First-principles data

optB88-vdW gives Ge₃S₅Se (No. 8) (+3% biaxial strain parallel to (001)) a minimum optical phonon frequency ω_min at the Γ point (imaginary modes negative) of 64.90 cm^-1. LDA predicts that NbIrSn (F-43m) has an E_f of -0.50 eV atom⁻¹.